DFT results

Crystal & Symmetry & Case & Theory & Remark & Result \\
\hline
La₂RhSn₄ & Amm2 & (010) surface, 11.5 Å thick & r2SCAN & doubtful: the cell's symmetry or starting geometry may have kept it from a lower structure & DOS within ~0.2 eV of EF 0.685 states/eV per atom \\
Mg3Ir2PtIn3 & P-62m & - & PBEsol & - & DOS within ~0.2 eV of EF 0.442 states/eV per atom; GH 46.62 GPa; E_Hill 123.6 GPa; elastic stiffness c11 200.6 GPa; elastic stiffness c12 99.23 GPa; elastic stiffness c13 86.41 GPa \\
NbCoGe & Pnma & (001) surface, 7.1 Å thick & vdW-DF3-opt2 & - & DOS within ~0.2 eV of EF 1.120 states/eV per atom \\
Hf₄NbN₄ & I4/m & (001) surface, 9.1 Å thick & HSEsol & - & DOS within ~0.2 eV of EF 0.281 states/eV per atom \\
TiIrAu & C2/m & (100) surface, 8.7 Å thick & HSE06 & - & DOS within ~0.2 eV of EF 0.590 states/eV per atom \\
CoNi₅ & P4/mmm & (110) surface, 5.2 Å thick & HSE06 & doubtful: the run may have ended in a false, metastable or unconverged electronic or spin state & DOS within ~0.2 eV of EF 0.208 states/eV per atom; spin polarisation of the electronic states near the Fermi level 15.38 %; highest spin magnetic moment among all atomic sites 2.346 μ_B \\
Ca₂HfIr₃ & P6₃/mmc & (101̄0) surface, 14.7 Å thick & HSE06 & doubtful & DOS within ~0.2 eV of EF 0.480 states/eV per atom \\
Ta₄Ru & I4/m & (110) surface, 5.1 Å thick & PBEsol & - & DOS within ~0.2 eV of EF 1.669 states/eV per atom \\
FePbO₃ & R3̄ & 2D form, layer number N = 1 & r2SCAN+rVV10 & - & DOS within ~0.2 eV of EF 0.217 states/eV per atom; spin polarisation of the electronic states near the Fermi level 99.94 %; highest spin magnetic moment among all atomic sites 3.484 μ_B \\
Zr₃NbN₄ & R3̄m & (112̄0) surface, 4.8 Å thick & PBEsol & - & DOS within ~0.2 eV of EF 0.647 states/eV per atom \\
LaPdCuGa & R3m & (11-20) surface, 8.7 Å film & HSE06 & - & DOS within ~0.2 eV of EF 0.518 states/eV per atom \\
LaY5Al4 & P4/mmm & - & MGGAC & - & DOS within ~0.2 eV of EF 0.540 states/eV per atom \\
Hf4NbC2N3 & Cm & (010) surface, 9.0 Å film & HSE06 & - & DOS within ~0.2 eV of EF 0.251 states/eV per atom \\
LaPtGe₃ & I4mm & - & WC & - & DOS within ~0.2 eV of EF 0.270 states/eV per atom \\
Fe₄Pt & I4/m & (110) surface, 4.6 Å thick & PBEsol & - & DOS within ~0.2 eV of EF 1.141 states/eV per atom; spin polarisation of the electronic states near the Fermi level -54.70 %; highest spin magnetic moment among all atomic sites 2.917 μ_B \\
HfPd2Cu & P4/mmm & (110) surface, 9.4 Å film & TM & doubtful & DOS within ~0.2 eV of EF 0.410 states/eV per atom \\